1. orthorhombic PtCu4Au (space group Immm, orthorhombic): DFT (r2SCAN) electric field gradient (EFG) V_zz at platinum nuclei -16.4 ×10²¹ V/m², Pt-site field-gradient asymmetry parameter 0.13
2. orthorhombic Ba2RhPtIn6 (space group Immm, orthorhombic): DFT (r2SCAN) electric field gradient (EFG) V_zz at platinum nuclei 1.63 ×10²¹ V/m², Pt-site field-gradient asymmetry parameter 0.56
3. cubic CaIr4As12 (space group Im-3, cubic): DFT (r2SCAN) electric field gradient (EFG) V_zz at iridium nuclei -0.81 ×10²¹ V/m², Ir-site field-gradient asymmetry parameter 0.00, Ir quadrupolar coupling magnitude 16.0 MHz, highest pure quadrupole resonance frequency of iridium 8.00 MHz
4. Tl5Hg2I4Br5 (space group I4/mcm): r²SCAN+rVV10 electric field gradient (EFG) V_zz at mercury nuclei 20.1 ×10²¹ V/m², Hg-site field-gradient asymmetry parameter 0.61, Hg quadrupolar coupling magnitude 188 MHz, highest pure quadrupole resonance frequency of mercury 99.5 MHz